{"compound": "Hf–O bond cleavage in HfF3-OHf(OH)3 (a cluster model of HfO2) by HF in aqueous solution", "system": "microsolvated by 3 extra waters, 1 mol/L etchant, metal binds the entering ligand first", "method": "ωB97M-V/C-PCM//B3LYP-D4", "remark": "this method missed its lab check; includes the metal's uptake of water; the metal may hold too few waters; forms with a further bridge, which can be much lower, were left out", "ΔG of the reactant complex vs. separated reactants (25 °C) [kJ mol⁻¹]": -147.8, "Gibbs energy of activation for TS1 measured from the separated reactants (Hf-F formation and H transfer, 25 °C) [kJ mol⁻¹]": -116.1, "free energy at 25 °C of the intermediate with the bond unbroken and a new non-aqua ligand on the metal centre, relative to the isolated reactants [kJ mol⁻¹]": -218.3, "relative free energy of TS2 at 25 °C (Hf-O cleavage, separated reactants taken as zero) [kJ mol⁻¹]": -145.3, "Gibbs free energy change from the separated reactants to the product complex at 25 °C [kJ mol⁻¹]": -171.3}
{"compound": "α-SiO2 (cristobalite) (101) with 4.9 surface Si-H per nm²", "system": "etch step (*O)3SiH + H2O(g) → (*O)2SiH(OH) + *OH (H2O breaking the Si-O back bond), in-plane cell area of 1.63 nm²", "method": "HSE06-D3(BJ)//r2SCAN+rVV10 with a CCSD(T) cluster correction", "remark": "not checked against measurements", "E_ads of the reactant (negative if bound) [eV]": -0.22, "energy change on forming the product from the separated reactants [eV]": 0.57}